DFT results

the reaction Ta((CH3)3CN)(N(CH3)2)3* → Ta((CH3)3CN)(N(CH3)2)2* + N(CH3)2* on Al-terminated Al3Ta(110) was studied in RPBE//rev-vdW-DF2 (remark: this method puts whole depositions too far uphill), where its reaction energy at infinite separation of the adsorbed species equals -1.12 eV.